First-principles data

Fe2Ho7Mg3 [No. 8] | PBE | lattice constant a: 16.36 Å | lattice constant b: 9.544 Å | lattice constant c: 9.470 Å | β of the conventional cell: 125.3 °
ZrHfSe2Te2, 2D form | PBE | density of states within about 0.2 eV of the Fermi level: 0.160 states/eV per atom